Calculated properties

At the GGA-PBEsol level, CaZrPt2Sn intermetallic [I-4m2] shows a lowest optical phonon at the zone centre (negative if imaginary) of 80.72 cm⁻¹.

At the GGA-PBEsol level, NbAu4 intermetallic [I4/m] shows a lowest optical phonon at the zone centre (negative if imaginary) of 82.41 cm⁻¹.

At the r2SCAN meta-GGA level, the sodium cadmium tin sulfide Na2CdSnS4 [I-4] (+3.38% shear strain between [110] and [001]) shows a lowest optical phonon at the zone centre (negative if imaginary) of 73.00 cm⁻¹, a mean electronic relative permittivity of 4.156 and a long-wavelength refractive index (mean over directions) of 2.039.

At the GGA-PBEsol level, SrAg2GaSn intermetallic [I4mm] shows a lowest optical phonon at the zone centre (negative if imaginary) of 18.11 cm⁻¹.

At the GGA-PBEsol level, the mercury zinc sulfide HgZn2S3 [R3m] shows a lowest optical phonon at the zone centre (negative if imaginary) of 34.21 cm⁻¹.

At the r2SCAN meta-GGA level, the gold chromium oxide Au2CrO2 [P-3m1] (-1% biaxial strain in the (0001) plane) shows a lowest optical phonon at the zone centre (negative if imaginary) of 12.75 cm⁻¹.

At the GGA-PBEsol level, ordered In1.5Al0.5O3 [R3] shows a lowest optical phonon at the zone centre (negative if imaginary) of 132.2 cm⁻¹.

At the GGA-PBEsol level, V2Nb2CN3 [Amm2] shows a lowest optical phonon at the zone centre (negative if imaginary) of 197.5 cm⁻¹, an electron-phonon coupling constant λ of 0.267 and an electrons' mean free path at 300 K of 5.933 nm.

According to SevenNet-l3i5 (machine-learned potential), the copper cadmium gallium selenide CuCd2GaSe4 [I-4] (-2.4% biaxial strain in the (110) plane) has a lowest optical phonon at the zone centre (negative if imaginary) of 45.22 cm⁻¹.

At the r2SCAN meta-GGA level, TiFe [Cmmm] (on the lattice of MnFe) (remark: doubtful: it relaxed to a cell whose proportions differ from the given one's by over 8%) shows a lowest optical phonon at the zone centre (negative if imaginary) of 129.0 cm⁻¹.

At the r2SCAN meta-GGA level, Ta2NiPdAl2 [C2/m] shows a lowest optical phonon at the zone centre (negative if imaginary) of 87.36 cm⁻¹.

According to PET-OMat-S (machine-learned potential), the tantalum carbide TaC [P-62m] (on the lattice of TaN) has a lowest optical phonon at the zone centre (negative if imaginary) of 119.6 cm⁻¹.

According to PET-MAD-S 1.6 (machine-learned potential), the sodium nickel zinc oxide Na2NiZnO4 [P2/m] (-2.4% uniaxial strain along [100]) has a lowest optical phonon at the zone centre (negative if imaginary) of 161.5 cm⁻¹.

At the CHGNet 0.3.0 (machine-learned potential) level, MnCuF6 [R-3] (remark: not the ground state) shows a lowest optical phonon at the zone centre (negative if imaginary) of 103.3 cm⁻¹.

According to r2SCAN meta-GGA, ordered Hf1.5Ti0.5Rh [P4mm] (-1.5% biaxial strain in the (001) plane) has a lowest optical phonon at the zone centre (negative if imaginary) of 66.05 cm⁻¹.

At the GGA-PBEsol level, TiOs2Pb intermetallic [Fm-3m] shows a lowest optical phonon at the zone centre (negative if imaginary) of 156.8 cm⁻¹.

At the PET-OMat-S (machine-learned potential) level, Pt2NiCuAl2 [R3m] shows a lowest optical phonon at the zone centre (negative if imaginary) of 60.46 cm⁻¹.

At the r2SCAN meta-GGA level, CsGaC2S6 [R-3] shows a lowest optical phonon at the zone centre (negative if imaginary) of 31.44 cm⁻¹.

According to r2SCAN meta-GGA, ordered BaSe0.5Te0.5 [R-3m] has a lowest optical phonon at the zone centre (negative if imaginary) of 70.39 cm⁻¹, a mean electronic relative permittivity of 5.079, a mean lattice thermal conductivity at 300 K of 4.813 W/(m K), a lattice thermal conductivity across the c axis at 300 K of 4.613 W/(m K), a lattice thermal conductivity along the c axis at 300 K of 5.215 W/(m K) and a mean lattice thermal conductivity at 300 K with a single isotope of each element of 4.912 W/(m K).

According to SevenNet-0 (machine-learned potential), ordered Rb0.5Cs0.5IO3 [Pm] has a lowest optical phonon at the zone centre (negative if imaginary) of 20.99 cm⁻¹.

At the GFN1-xTB (tight binding) level, ordered In0.25Ga0.75N [R3m] (+0.75% shear strain between [1-100] and [11-20]) shows a lowest optical phonon at the zone centre (negative if imaginary) of 59.05 cm⁻¹.

According to GGA-PBEsol, Au2SbAsS4 [P1] (-3% biaxial strain in the (010) plane, other dimensions held) has a lowest optical phonon at the zone centre (negative if imaginary) of 39.35 cm⁻¹.

According to HSE06 hybrid DFT, MoAl4 [I4/m] has a lowest optical phonon at the zone centre (negative if imaginary) of 206.0 cm⁻¹.

At the PBEsol+D3(BJ) level, the cesium thallium fluoride Cs3TlF4 [R3m] shows a lowest optical phonon at the zone centre (negative if imaginary) of 33.27 cm⁻¹.